Simulation summary

Within PBEsol, Ba2Au3Sn4As [P-4m2] (remark: without LO-TO splitting) is found to have a maximum zone-center phonon frequency (no LO-TO splitting) of 160 cm⁻¹.
When SrO (Fm-3m) is measured, the electron mass is 0.77 m_e (polaron, Hall mobility). SrO [P63/mmc] was studied in LDA, where its electron band mass equals 0.69 m_e.
PtPd3Fe4 [I4/mmm] (spins alternating (100) planes) was studied in PBEsol, where its V/N equals 13 Å^3/atom.
Ce2SnO [P4/nmm] was studied in SevenNet-0 (machine-learned potential), where its Voigt–Reuss–Hill shear modulus equals 23.37 GPa, its VRH-averaged elastic modulus E equals 62.81 GPa, its elastic stiffness constant C11 equals 104.0 GPa, its elastic stiffness constant C12 equals 65.81 GPa, its elastic stiffness constant C13 equals 31.64 GPa and its elastic stiffness constant C33 equals 136.7 GPa.
Within PET-OMAD-S+D3(BJ) (machine-learned potential), ordered CuAl0.25Ga0.75Te2 [P1] is found to have a lowest zone-centre optic mode frequency (negative when imaginary) of 30.41 cm⁻¹.
Within r2SCAN+D3(BJ), N [P21] (at 3 GPa) (remark: doubtful) is found to have an a of 3.202 angstrom, a unit-cell parameter c of 3.351 angstrom and a mean distance to the closest neighbouring atom of 1.106 angstrom.
Y3ScO6 [R-3] (under biaxial strain of +0.75% in the (10-10) plane) was studied in DD-r2SCANH, where its theoretical band gap equals 7.1 eV.
Within r2SCAN, CdZn2O3 [P3m1] (under biaxial strain of +0.75% in the (10-10) plane) (remark: doubtful: the gap is so narrow that the bands may be crossed or inverted) is found to have a theoretical band gap of 0.1 eV.
ordered PtS0.6Se1.2Te0.2 [P3m1] (ε_biax = +2.25% in the (0001) plane, all other strains zero) was studied in rev-vdW-DF2, where its DOS near E_F (about ±0.4 eV) equals 0.302 states/eV per atom, its strain energy E_s equals 14.13 meV per atom and its direction-averaged in-plane stress σ_ip (positive for tension) equals 4.842 GPa.
Within r2SCAN, Cr3AgSe8 [C2/m] (ferromagnetic order) is found to have a total magnetic moment per atom of 0.3 μB/atom.
Measurements on LiNbO3 (trigonal, R3c) find a band gap of 4.2 eV (single crystal). ilmenite-type LiNbO3 [R-3] was studied in HSE06, where its theoretical band gap equals 5.6 eV.
UNI [P4/nmm] was studied in MS-B86bl (remark: doubtful: it includes the strain energy of another functional's geometry), where its enthalpy of formation equals -1.1 eV/atom.
Within r2SCAN, ordered RaSrSi0.5Ge0.5 [P-4m2] is found to have a compression modulus of 24 GPa.
Within r2SCAN, W6NiGa [Pm-3] is found to have a crystallographic density D_x of 17.01 g/cc, a mean distance to the closest neighbouring atom of 2.539 angstrom, an a of 4.936 angstrom and an average W-site bond length (14 nearest neighbors) of 2.868 angstrom.
ordered Cd0.2Zn0.8Se0.3S0.1Te0.6 [Pm] was studied in r2SCAN, where its average Zn-site bond length (4 nearest neighbors) equals 2.565 angstrom.
Within HSE06, Ag2SnSSe2 [Cmc21] ([010], [100] shear strain component = +1.12%) is found to have a mean distance to the closest neighbouring atom of 2.526 angstrom, a shortest Ag–neighbor distance in the first coordination shell of 2.607 angstrom and a longest Ag–X distance (X = first-shell neighbor) of 2.715 angstrom.
Ag2ZnSiSSe3 [Cm] (under biaxial strain of -1.2% in the (001) plane) was studied in PET-OMAD-S (machine-learned potential), where its strain energy E_s equals 1.551 meV per atom and its direction-averaged in-plane stress σ_ip (positive for tension) equals -0.916 GPa.
ErCu2As2 [P-3m1] was studied in PBEsol, where its enthalpy of formation equals -0.6 eV/atom.
Within MACE-MPA-0 (machine-learned potential), Fe4CoAl5 [P4/mmm] is found to have a V/N of 12 Å^3/atom.
Within HSE06, Y4BSeS2 [Cmmm] is found to have a DOS near E_F (about ±0.4 eV) of 0.230 states/eV per atom.
Within HSE06, Hf2Pd3Au4 [C2/m] (+2.4% strain along the [010] axis, no transverse cell relaxation) is found to have a DOS near E_F (about ±0.2 eV) of 0.259 states/eV per atom, a strain energy E_s of 6.806 meV per atom and a uniaxial stress (+ tensile, − compressive) of 5.093 GPa.
Within LDA, C5FeO5 [C2/c] (at 8 GPa) (remark: doubtful) is found to have a harmonic mean of the directional hole effective masses of 2.820 m_e.
zincblende BeS (under biaxial strain of -1% in the (001) plane) was studied in PBEsol, where its electron band mass equals 0.36 m_e.
IrCo5Ni [Cmmm] was studied in r2SCAN, where its total magnetic moment per atom equals 1.5 μB/atom.